DFT results

HfO2:Gd,Ta (12.5 and 12.5 cat%, respectively) in the monoclinic P21/c phase, σ = 0, single SQS configuration, Hf24Gd4Ta4O64; r2SCAN+rVV10 (remark: not checked against measurements); orientationally averaged ε_∞ 4.69
polar orthorhombic (Pca21) HfO2 with Y on 12.5% of the cation sites and compensating vacancies on 3.12% of the O sites, with the dopants clustered on neighbouring sites, stress-free, Hf28Y4O62 cell; DFT-PBEsol (remark: not checked against measurements); orientationally averaged ε_∞ 4.98
Sr-substituted m-phase ZrO2 (P21/c) with a Sr cation fraction of 6.25% and a compensating O-vacancy fraction of 3.12%, σ = 0, single SQS configuration, Zr30Sr2O62; DFT-r2SCAN (remark: not checked against measurements); orientationally averaged ε_∞ 4.72
HfO2 (polar orthorhombic, No. 29) doped with In and Nb on 12.5% and 12.5% of the cation sites respectively, σ = 0, single SQS configuration, Hf24In4Nb4O64; DFT (LDA) (remark: not checked against measurements); orientationally averaged ε_∞ 5.41
P42/nmc-phase HfO2 with 6.25% La cation substitution, charge-compensated by vacancies on 1.56% of O sites, plus uncompensated vacancies on another 1.56% of O sites, σ = 0, single SQS configuration, Hf30La2O62; DFT-HSE06 (remark: not checked against measurements; the tetragonal cell is distorted, and is tetragonal only on average); orientationally averaged ε_∞ 4.54
P42/nmc Hf0.5Zr0.5O2 containing 12.5 cation% Y, 6.25 cation% Ge and compensating vacancies on 3.12% of O sites, σ = 0, single SQS configuration, Hf13Zr13Y4Ge2O62; DFT-HSE06 (remark: not checked against measurements; the tetragonal cell is distorted, and is tetragonal only on average); orientationally averaged ε_∞ 4.40
polar o-HfO2 with 18.8% of the cations replaced by Er and 4.69% of the O sites left vacant as compensation, σ = 0, single SQS configuration, Hf26Er6O61; DFT-PBEsol (remark: not checked against measurements; the polar phase is strongly distorted); orientationally averaged ε_∞ 4.94
tetragonal P42/nmc Hf0.5Zr0.5O2 with Ge substituting 6.25% of the cations, film constrained in plane to the (001) net of the polar phase, biaxially strained by -2%, own lowest-energy orientation, alloy modeled by one Hf15Zr15Ge2O64 SQS; DFT-PBEsol (remark: not checked against measurements); orientationally averaged ε_∞ 5.34
P42/nmc Hf0.5Zr0.5O2 containing 3.12 cation% La, 3.12 cation% Sc and compensating vacancies on 1.56% of O sites, σ = 0, single SQS configuration, Hf15Zr15LaScO63; DFT-r2SCAN (remark: not checked against measurements; the tetragonal cell is distorted, and is tetragonal only on average); orientationally averaged ε_∞ 4.83
Y,Ga-codoped polar orthorhombic (Pca2_1) Hf0.5Zr0.5O2 with Y on 6.25% and Ga on 6.25% of the cation sites and compensating vacancies on 3.12% of the O sites, σ = 0, single SQS configuration, Hf14Zr14Y2Ga2O62; DFT-r2SCAN (remark: not checked against measurements); orientationally averaged ε_∞ 4.72
polar o-HfO2 with 9.38% of the cations replaced by Mn and 4.69% of the O sites left vacant as compensation, σ = 0, single SQS configuration, Hf29Mn3O61; DFT-r2SCAN (remark: not checked against measurements; the polar phase is strongly distorted); orientationally averaged ε_∞ 4.64
Al,Ce-codoped polar orthorhombic (Pca2_1) ZrO2 with Al on 6.25% and Ce on 3.12% of the cation sites and compensating vacancies on 1.56% of the O sites, σ = 0, single SQS configuration, Zr29Al2CeO63; DFT-PBEsol (remark: not checked against measurements); orientationally averaged ε_∞ 5.49
Gd-doped, O-deficient tetragonal ZrO2 (P42/nmc) with Gd on 18.8% of cation sites and compensating vacancies on 4.69% of O sites, σ = 0, single SQS configuration, Zr26Gd6O61; DFT (LDA) (remark: not checked against measurements; the tetragonal cell is distorted, and is tetragonal only on average; nearer to cubic than to tetragonal); orientationally averaged ε_∞ 5.34
Ni-substituted m-phase Hf0.5Zr0.5O2 (P21/c) with a Ni cation fraction of 9.38% and a compensating O-vacancy fraction of 4.69%, σ = 0, single SQS configuration, Zr15Hf14Ni3O61; DFT-HSE06 (remark: not checked against measurements); orientationally averaged ε_∞ 4.29
Gd-doped, O-deficient tetragonal Hf0.5Zr0.5O2 (P42/nmc) with Gd on 6.25% of cation sites and compensating vacancies on 1.56% of O sites, film constrained in plane to the (111) net of the polar phase, biaxially strained by -2%, own lowest-energy orientation, alloy modeled by one Hf15Zr15Gd2O63 SQS; DFT (LDA) (remark: not checked against measurements; the tetragonal cell is distorted, and is tetragonal only on average); orientationally averaged ε_∞ 5.27
Al-substituted m-phase Hf0.5Zr0.5O2 (P21/c) with an Al cation fraction of 12.5% and a compensating O-vacancy fraction of 3.12%, σ = 0, single SQS configuration, Hf14Zr14Al4O62; DFT-r2SCAN (remark: not checked against measurements); orientationally averaged ε_∞ 4.51